{"formula": "tantalum disilicide", "sg": "P6222, no. 180", "case": "solute Rh atoms, rich limits from the elemental reference phases or the onset of spontaneous vacancy formation, neglecting secondary compound phases", "xc": "r²SCAN", "remark": "this method missed its lab check", "equilibrium activation energy of diffusion by Si vacancies, from its most stable site (Ta-rich) [eV]": 1.99, "equilibrium activation energy of diffusion by Si vacancies, from its most stable site (Si-rich) [eV]": 3.67}
{"formula": "zirconium disilicide", "sg": "Cmcm, no. 63", "case": "solute Zn atoms, rich limits from the elemental reference phases or the onset of spontaneous vacancy formation, neglecting secondary compound phases", "xc": "PBEsol on r2SCAN geometries", "remark": "the same calculation in r2SCAN missed its lab check", "equilibrium activation energy of diffusion by Si vacancies, from its most stable site (Zr-rich) [eV]": 1.48, "equilibrium activation energy of diffusion by Si vacancies, from its most stable site (Si-rich) [eV]": 2.62}
{"formula": "CoSi2", "sg": "Fm-3m", "case": "dissolved K, rich limits set by the pure elements or spontaneous vacancies, ignoring other compounds", "xc": "optB86b-vdW on r2SCAN geometries", "remark": "the same calculation in r2SCAN missed its lab check; this route is in doubt", "equilibrium activation energy of diffusion by Si vacancies, from its most stable site (Co-rich) [eV]": 1.19, "equilibrium activation energy of diffusion by Si vacancies, from its most stable site (Si-rich) [eV]": 2.19}
{"formula": "titanium disilicide", "sg": "Cmcm, no. 63", "case": "solute Be atoms, rich limits from the elemental reference phases or the onset of spontaneous vacancy formation, neglecting secondary compound phases", "xc": "RPBE on r2SCAN geometries", "remark": "the same calculation in r2SCAN missed its lab check", "equilibrium activation energy of diffusion by Si vacancies, from its most stable site (Ti-rich) [eV]": 1.25, "equilibrium activation energy of diffusion by Si vacancies, from its most stable site (Si-rich) [eV]": 1.94}
{"formula": "NiSi2", "sg": "Fm-3m", "case": "dissolved Pd, rich limits set by the pure elements or spontaneous vacancies, ignoring other compounds", "xc": "RPBE on r2SCAN geometries", "remark": "the same calculation in r2SCAN missed its lab check; may not be converged with the cell's size; this route is in doubt", "equilibrium activation energy of diffusion by Si vacancies, from its most stable site (Ni-rich) [eV]": 1.73, "equilibrium activation energy of diffusion by Si vacancies, from its most stable site (Si-rich) [eV]": 2.20}